TaAlN2 (P-6) | MACE-MPA-0 (machine-learned potential) | V/N: 10.7 Å^3/atom
HfNbO4 (R-3m), +3.6% uniaxial deformation along [0001], cell otherwise fixed | PBE | electronic density of states near the Fermi level (within about 0.2 eV): 0.951 states/eV per atom | strain energy per atom: 11.96 meV/atom | uniaxial stress (tension positive): 10.45 GPa
CsCl-type PdLi (Pm-3m), (001) plane strained biaxially by -1% | PBEsol | lowest optical-branch frequency at the BZ center (negative for an imaginary mode): 396.2 cm-1
WTa2 (P-3m1) | PBE | electronic density of states near the Fermi level (within about 0.2 eV): 0.983 states/eV per atom
TaTi3Si2Ge2 (Pmmm) | PET-MAD-S 1.6 (machine-learned potential) | E_form: -0.40 eV per atom
ordered Sn0.25Si0.75O2 (Cmmm), applied [010]–[001] shear of +1.12% | rigid-ion Morse (force field) | strain energy per atom: 0.177 meV/atom | shear stress component: 0.565 GPa
L10 iron palladium, alternating spin-up and spin-down (001) planes | PBEsol | unit-cell parameter a: 2.692 Å | c: 3.637 Å | volumetric mass density: 10.23 g/cc | mean nearest-neighbour distance: 2.632 Å; vs experimental value: FePd (L1_0, P4/mmm): a = 2.73, c = 3.73 Å (small primitive tetragonal cell)
2H-copper(I) aluminate (P6_3/mmc), -3% uniaxial deformation along [0001] | PBEsol (remark: doubtful) | average lateral strain: 0.909 %
Y2TaNbO8 (P2), at 8 GPa | LDA (remark: doubtful: the k-points may have missed a band edge, or a crossing of bands) | CBM effective mass: 2.96 m_0
GeCr2O4 (I2_12_12_1) | PBE+U | net magnetic moment μ: 0.00 μB/atom
HfZrGe2O8 (I-4) | SevenNet-0 (machine-learned potential) (remark: without LO-TO splitting) | highest-frequency Γ mode without LO–TO splitting: 725 cm-1
Sr2VReS6 (Fm-3m) | PBEsol | calculated VBM–CBM gap: 0.00 eV
octalithium silicate (P6_3cm), applied [11-20]–[1-100] shear of +3% | PBEsol | strain energy per atom: 1.362 meV/atom | shear stress component: 1.656 GPa
ordered Sn0.5Ge0.5Se2, 2D sheet | SCAN | electron affinity: 5.56 eV
rock salt indium(II) selenide (Fm-3m) | PBE+D3(BJ) | speed of sound (longitudinal, polycrystalline): 3.426 km/s | transverse wave speed c_T in a polycrystalline solid: 1.498 km/s | elastic Debye temperature θ_D: 172.5 K; vs experimental value: InSe (hexagonal): Debye temperature 190 K
Cd5ZnSSe5 (Pm), +3.6% uniaxial deformation along [010] | SevenNet-l3i5 (machine-learned potential) | strain energy per atom: 4.621 meV/atom | uniaxial stress (tension positive): 1.446 GPa